DFT results

Compound; Symmetry; Method; Remark; Energy of mixing ΔE_mix (reference states: MgZn3STe3 and MgHg3STe3, both in space group Pm) [meV/atom]
ordered Mg0.25Zn0.5Hg0.25S0.25Te0.75; #6; PBEsol+D3(BJ); doubtful: it includes the strain energy of another functional's geometry; -4.586